Computed values

optB88-vdW//rev-vdW-DF2 gives the elementary step HCOOH(ad) → HCOO(ad) + H(ad) on acac-modified Rh(111) (ligand density 1.9 nm⁻²) (1.57 nm² cell, acac: acetylacetonate) (remark: the same calculation in rev-vdW-DF2 missed its lab check on clean surfaces' barriers) an activation barrier relative to the adsorbed reactant of 0.29 eV and an E_a,rev (from separately adsorbed products) of 0.81 eV.
optB88-vdW//rev-vdW-DF2 predicts that AlF* → Al* + F* on Al-terminated Ni2Al3(10-11) (remark: the same calculation in rev-vdW-DF2 missed its lab check) has an activation barrier relative to the adsorbed reactant of 0.59 eV and a transition-state energy relative to the gas-phase reactant of -1.40 eV.
r2SCAN+rVV10//rev-vdW-DF2 predicts that Mo(acac)2 → Mo(acac) + acac (all species adsorbed on Mo(111)) (acac: acetylacetonate) (remark: the same calculation in rev-vdW-DF2 missed its lab check; an earlier saddle may be higher) has an activation barrier relative to the adsorbed reactant of 0.22 eV.
RPBE//rev-vdW-DF2 predicts that the reaction Ti(N(CH3)2)2Cl2* → Ti(N(CH3)2)Cl2* + N(CH3)2* on Si-terminated C54-TiSi2(111) precovered with 3.7 N(CH3)2 per nm² (1.36 nm² cell) (remark: the barrier may be too high, as the path starts above the reactants' lowest state; the layer rearranges into a higher form than its reference, and a lower one may exist; the reactant is unbound in this method, so this means little) has an activation barrier relative to the adsorbed reactant of 4.82 eV.